Computed values

crystal & symmetry & case & experiment & method & remark & result \\
\hline
IrLaP(110) & I4$_{1}$md, #109 & 8.7 Å thick layer & bulk IrLaP (I41md): band gap 0 eV (a metal, no gap) & DFT (r2SCAN) & - & theoretical electronic band gap 0.00 eV \\
GaIn$_{5}$P$_{5}$Sb & P3m1, #156 & - & - & PET-OMat-S (machine-learned potential) & - & bulk modulus K 54 GPa \\
corundum-type gallium oxide(0001) & - & 4.5 Å thick layer & - & DFT (PBE) & - & average nearest-neighbor distance ⟨d$_{NN}$⟩ 1.845 Å; slab thickness between the outermost nuclei 2.822 Å; separation of the closest pair of atoms 1.806 Å \\
ScGe2SbS5 & P3m1 & - & - & SevenNet-0 (machine-learned potential) & doubtful: it includes the strain energy of another functional's geometry & formation enthalpy -0.63 eV/atom \\